Q: What does DFT-PBEsol give for randomly distributed Al_Si substitutional defects in CoSi₂ in Fm3̄m (18% of Si sites, equivalent to 12.1 per 100 total lattice sites)?
A: The typical distance from Al to the nearest Al is 2.72 Å, the typical distance from Al to the nearest Co is 2.35 Å, the typical distance from Al to the nearest Si is 2.65 Å, the typical distance from Co to the nearest Co is 3.69 Å, the typical distance from Co to the nearest Si is 2.28 Å and the typical distance from Si to the nearest Si is 2.65 Å.